Simulation summary

Q: What does r²SCAN+rVV10 give for a free-standing (011) film of 8 cation layers cut from polar orthorhombic (Pca21) HfO2 (polar axis c, in-plane lattice relaxed, with areas as cut, bare, faces named by its polarization as cut) (remark: this method missed its lab check; the film left that phase as it relaxed, and what it became depends on the search)?
A: The deviation of the cation interplanar spacing d_7,8 from its bulk value (planes indexed from the surface with positive polarization charge) is -38.7 %.

Task: estimate the r²SCAN+rVV10 result for a free-standing (-111) film of 8 cation layers cut from monoclinic (P21/c) ZrO2 (with 4 H2O taken up on each face per 44 Å² cell) (remark: not checked against measurements; some molecules are loosely bound and turn easily; sensitive to the arrangement of H).
Answer: cation layer 7–8 spacing change vs. bulk (layer 1 on the higher-E_vac side) 0.0 %

Task: estimate the r²SCAN+rVV10 result for a free-standing (011) film of 8 cation layers cut from polar orthorhombic (Pca21) Hf0.5Zr0.5O2 (polar axis c, Hf and Zr in alternate planes, with 1 × (O replaced by N on the positive face and H⁺ added on the negative face) per 37 Å² cell) (remark: not checked against measurements).
Answer: deviation of the cation interplanar spacing d_7,8 from its bulk value (planes indexed from the surface with positive polarization charge) -9.5 %